First-principles data

rhombohedral Bi2PoSe2 (space group R3m); HISS; calculated energy band gap 0.72 eV
tetragonal SrAu2Ag2 (space group I4/mmm), (100) slab, thickness t = 8.3 Å; vdW-DF3-opt2; calculated energy band gap 0.00 eV
AcAt3 (space group P63/m), (0001) surface, 4.9 Å film; DFT-HSE06; calculated energy band gap 4.02 eV
CsMnBiCl6 (space group P312), (11-20) surface, 13.7 Å film; DFT-r2SCAN; calculated energy band gap 2.89 eV
rhombohedral HgZn4S3Te2 (space group R3m); HSE12; calculated energy band gap 1.24 eV
VW, (100)-oriented film, roughly 8 Å in thickness, outermost V sites occupied by Ta; BEEF-vdW; calculated energy band gap 0.00 eV
SnO2 (space group Pnma), (001) surface, 16.9 Å film; r²SCAN+D3(BJ); calculated energy band gap 2.07 eV [observed: bulk SnO2 (rutile, P42/mnm): band gap 3.54 eV (298 K, direct)]
BaCuNiP4 (space group I-4m2); DFT-r2SCAN; calculated energy band gap 0.00 eV
monoclinic Cs2SnHg2Te4 (space group C2/m); sX-LDA; calculated energy band gap 0.64 eV
AlP (space group P42/mnm), (001) surface, 7.8 Å film; HISS; calculated energy band gap 3.11 eV [observed: bulk AlP (F-43m): band gap 2.45 eV (300 K, indirect)]
HfSbTe4 (space group C2/m); DFT (LDA); calculated energy band gap 0.00 eV
monoclinic AgPdAuSn4 (space group P2/m); DFT-HSE06; calculated energy band gap 0.00 eV
monoclinic barium diazide (space group P2_1/m); DFT-HSE06; calculated energy band gap 5.12 eV
tetragonal BaPd2P4 (space group I4/mmm), (100) slab, thickness t = 10.2 Å; DFT-HSE06; calculated energy band gap 0.00 eV
Ca2ScO3, (001)-oriented film, roughly 10 Å in thickness, a {110} face of the cubic parent, outermost calcium substituted with strontium; HSE12s; calculated energy band gap 0.00 eV
rhombohedral ZnGa4As4S (space group R3m); DFT-HSE06; calculated energy band gap 1.35 eV
orthorhombic LaRhIn2 (space group Cmcm), (001) slab, thickness t = 15.8 Å; DFT-HSE06; calculated energy band gap 0.00 eV
FeCr2Se4 (space group C2/m), (110) surface, 13.6 Å film; DFT (LDA); calculated energy band gap 0.00 eV
orthorhombic Y2GaTe (space group Cmcm); HISS; calculated energy band gap 0.00 eV
orthorhombic Hf2TaMoSi2 (space group Pmn2_1), (100) slab, thickness t = 7.0 Å; DFT (LDA); calculated energy band gap 0.00 eV
monoclinic CaTl2I4 (space group C2/m), (100) slab, thickness t = 19.6 Å; optB88-vdW (remark: doubtful: the cells may differ in a second way, such as a distortion that only some of them made, so their differences needn't come from the stated change); calculated energy band gap 2.78 eV
triclinic Cu3AgBi2O8 (space group P-1); DFT-HSE06 (remark: doubtful); calculated energy band gap 0.66 eV
SrZn2, (10-11)-oriented film, roughly 14 Å in thickness, outermost Sr sites occupied by Ca; DFT-PBEsol; calculated energy band gap 0.00 eV
corundum-type diindium trioxide (space group R-3c); DFT (LDA); calculated energy band gap 1.15 eV [observed: optical gap 3.7 eV (corundum (α))]
tetragonal MnCo5Ga2 (space group I4/mmm), (100) slab, thickness t = 10.0 Å; DFT-PBEsol; calculated energy band gap 0.00 eV
orthorhombic BiSb2Au3F18 (space group Immm); DFT-PBEsol; calculated energy band gap 0.00 eV
rhombohedral BaNiGa2 (space group R-3m), (11-20) slab, thickness t = 4.1 Å; DFT-HSE06; calculated energy band gap 0.00 eV
tetragonal Na2InGaSe4 (space group I-4), (100) slab, thickness t = 6.7 Å; DFT-HSE06; calculated energy band gap 2.11 eV
Ti2MoAl (space group P4/mmm); HSEsol+SOC; calculated energy band gap 0.00 eV
Ca2HfIr3 (space group P63/mmc), (10-10) surface, 9.8 Å film; DFT-HSE06; calculated energy band gap 0.00 eV
rhombohedral SrNiCuSi (space group R3m), (11-20) slab, thickness t = 6.1 Å; DFT-PBEsol; calculated energy band gap 0.00 eV
orthorhombic Ta2CN (space group Cmc2_1), (110) slab, thickness t = 4.1 Å; DFT-r2SCAN; calculated energy band gap 0.00 eV